{"compound": "a 4-atom Mo cluster on TiN(111), with a full layer of O in the places of the next N", "system": "unreacted with the surface", "method": "RPBE", "remark": "the same calculation in r2SCAN+rVV10 missed its lab check; an idealized termination", "energy of the heaped or upright form less the flat-lying form [eV]": 0.32}